DFT results

1. an adlayer of CHC on Mo(111), 1.2 nm² cell: rev-vdW-DF2 (remark: lies above a mixture of thinner and denser layers in rev-vdW-DF2) work function (11.6 per nm²) 4.30 eV, mean Bader charge per adsorbate (11.6 per nm²) -0.95 e
2. bare RuAl(110) surface, N atom (bonded to 2 C and Si, and to Ru of the surface; one of 2 alike) of intact adsorbed SiH2(NMe2)2, surface coverage 1.00 nm⁻²: RPBE ΔSCF on r2SCAN+rVV10 geometries (remark: not checked against measurements; at best metastable, as a reacted form is lower) core-level N 1s binding-energy shift (relative to N bonded to 2 C and Si in gaseous SiH2(NMe2)2, after adding the adsorbate-free surface's work function) -1.06 eV